Computed values

HfRh3Ge2 [P6_3/mmc, no. 194], neutral native rhodium interstitial (Rh_i), 36-atom cell, chemical potentials of the pure elements by DFT (PBEsol) → energy of formation 1.95 eV
ordered Mg0.25Zn0.75O [Cmmm, no. 65], neutral antisite zinc on the magnesium sublattice (Zn_Mg), 32-atom cell, chemical potentials of the pure elements by DFT (r2SCAN) → energy of formation 2.97 eV
ZrPt5As [P4/mmm, no. 123], neutral vacancy on the zirconium sublattice (V_Zr), 28-atom cell, chemical potentials of the pure elements by PET-MAD-S 1.6 (machine-learned potential) → energy of formation 4.56 eV
MnCu4In [P6_3mc, no. 186], neutral antisite indium on the copper sublattice (In_Cu) (site 2 of 2), 36-atom cell, chemical potentials of the pure elements by DFT (PBEsol) (remark: doubtful) → energy of formation 0.86 eV
Sr2MgS3 [P-3m1, no. 164], neutral lithium interstitial (Li_i), 24-atom cell, chemical potentials of the pure elements by DFT (PBEsol) → energy of formation 1.35 eV
TiNi4Cu [F-43m, no. 216], neutral antisite copper on the nickel sublattice (Cu_Ni), 24-atom cell, chemical potentials of the pure elements by TM (remark: doubtful: it includes the strain energy of another functional's geometry) → energy of formation 0.38 eV
ScInAl6N8 [P3m1, no. 156], neutral vacancy on the nitrogen sublattice (V_N) (site 4 of 8), 48-atom cell, chemical potentials of the pure elements by DFT (r2SCAN) → energy of formation 6.28 eV
Mg3Y3CuZnGa [P3, no. 143], neutral native gallium interstitial (Ga_i), 27-atom cell, chemical potentials of the pure elements by hybrid DFT (HSE06) (remark: doubtful: it includes the strain energy of another functional's geometry) → energy of formation 0.41 eV
La2Ni4AlP3 [P-4m2, no. 115], neutral vacancy on the phosphorus sublattice (V_P) (4-fold site), 30-atom cell, chemical potentials of the pure elements by DFT (r2SCAN) → energy of formation 3.51 eV
Ba3AlN3 [P63/m], neutral Ba vacancy, 42-atom cell, from the pure elements by hybrid DFT (HSE06) (remark: doubtful: it includes the strain energy of another functional's geometry) → energy of formation 5.01 eV
ZrSSe [P3m1, no. 156], neutral antisite sulfur on the selenium sublattice (S_Se) (site 1 of 4), 36-atom cell, chemical potentials of the pure elements by HSE06+D3(BJ) (remark: doubtful: it includes the strain energy of another functional's geometry) → energy of formation -0.37 eV
Ta2V3Mo [R-3m, no. 166], neutral antisite tantalum on the vanadium sublattice (Ta_V), 24-atom cell, chemical potentials of the pure elements by hybrid DFT (HSE06) (remark: doubtful: it includes the strain energy of another functional's geometry) → energy of formation 0.49 eV
TiMo2NbS8 [Imm2, no. 44], neutral oxygen interstitial (O_i), 24-atom cell, chemical potentials of the pure elements by DFT-LDA (remark: doubtful: it includes the strain energy of another functional's geometry) → energy of formation -1.52 eV
In4NP3 [Pmm2, no. 25], neutral vacancy on the nitrogen sublattice (V_N), 32-atom cell, chemical potentials of the pure elements by DFT-LDA → energy of formation 1.50 eV
TaNbW2Co8 [P3m1, no. 156], neutral vacancy on the tungsten sublattice (V_W) (next to 12 Co, 1 Nb and 3 Ta), 36-atom cell, chemical potentials of the pure elements by DFT (r2SCAN) (remark: doubtful: the cells may be in different spin or electronic states, so their differences needn't come from the stated change) → energy of formation -1.41 eV
La2Pd2Au3 [C2/m, no. 12], neutral antisite palladium on the gold sublattice (Pd_Au) (12-fold site), 28-atom cell, chemical potentials of the pure elements by DFT (r2SCAN) → energy of formation 0.10 eV
Cu3AsS4 [P-43m, no. 215], neutral zinc interstitial (Zn_i), 32-atom cell, chemical potentials of the pure elements by BEEF-vdW (remark: doubtful: it includes the strain energy of another functional's geometry) → energy of formation 0.88 eV
ordered W1.5Mo0.5C [P2/m, no. 10], neutral vacancy on the carbon sublattice (V_C) (site 3 of 4), 36-atom cell, chemical potentials of the pure elements by r²SCAN+D3(BJ) → energy of formation 0.73 eV
CaPt4Ag [F-43m], neutral H interstitial, 24-atom cell, from the pure elements by PET-OMat-S (machine-learned potential) → energy of formation 0.15 eV
Ba2FeNbO6 [Fm-3m, no. 225], neutral vacancy on the niobium sublattice (V_Nb), 40-atom cell, chemical potentials of the pure elements by DFT (r2SCAN) (remark: not the ground state; doubtful) → energy of formation 11.82 eV
RbHg2InTe4 [I222, no. 23], neutral native rubidium interstitial (Rb_i), 32-atom cell, chemical potentials of the pure elements by DFT (PBEsol) (remark: doubtful) → energy of formation -1.03 eV
YFe4Ni8 [C2/m, no. 12], neutral vacancy on the iron sublattice (V_Fe), 26-atom cell, chemical potentials of the pure elements by PET-OMat-S (machine-learned potential) → energy of formation 1.28 eV
CaMg6Y2 [P-31m, no. 162], neutral vacancy on the magnesium sublattice (V_Mg), 54-atom cell, chemical potentials of the pure elements by PET-MAD-S 1.6 (machine-learned potential) → energy of formation 1.19 eV
Cs4Rb2SbBi [P-6m2, no. 187], neutral vacancy on the antimony sublattice (V_Sb), 32-atom cell, chemical potentials of the pure elements by DFT-LDA (remark: doubtful: it includes the strain energy of another functional's geometry) → energy of formation 2.22 eV
HgCdSeTe [R3m, no. 160], neutral antisite tellurium on the mercury sublattice (Te_Hg), 28-atom cell, chemical potentials of the pure elements by DFT (PBEsol) → energy of formation 1.65 eV
NbW2MoS8 [Imm2], neutral Mo-on-W antisite, 24-atom cell, from the pure elements by rVV10 → energy of formation -0.23 eV
Ga6NP3As2 [P1], neutral As vacancy (site 1 of 2), 24-atom cell, from the pure elements by WC (remark: doubtful: it includes the strain energy of another functional's geometry) → energy of formation 2.02 eV
CaZr3N4 [P63/mmc], neutral N vacancy (next to 6 Zr), 48-atom cell, from the pure elements by r²SCAN+SOC (remark: doubtful: it includes the strain energy of another functional's geometry) → energy of formation 3.67 eV
CdZnSnSe4 [I-4, no. 82], neutral oxygen interstitial (O_i), 35-atom cell, chemical potentials of the pure elements by DFT (PBEsol) → energy of formation -0.29 eV
Y3RhSi3 [P-1, no. 2], neutral native yttrium interstitial (Y_i), 28-atom cell, chemical potentials of the pure elements by PET-OMat-S (machine-learned potential) → energy of formation 4.23 eV
Pd8InSn2 [Immm], neutral Pd vacancy (next to 1 In, 7 Pd and 3 Sn), 33-atom cell, from the pure elements by DFT (PBEsol) → energy of formation 1.24 eV
SrPbTi2O6 [C2/m], neutral O vacancy (site 6 of 6), 40-atom cell, from the pure elements by DFT (PBEsol) (remark: doubtful: it relaxed to a cell whose proportions differ from the given one's by over 8%) → energy of formation 4.08 eV